Computed values

DFT (LDA) predicts that FrCs3H4O4 (space group No. 1) (remark: doubtful: it includes the strain energy of another functional's geometry) has an enthalpy of mixing ΔH_mix from the Cmc21 end members FrHO and CsHO of 1.121 meV per atom.
DFT (LDA) predicts that Fr3CsH4O4 (space group P1) (remark: doubtful: it includes the strain energy of another functional's geometry) has an enthalpy of mixing ΔH_mix from the Cmc21 end members FrHO and CsHO of 1.085 meV per atom.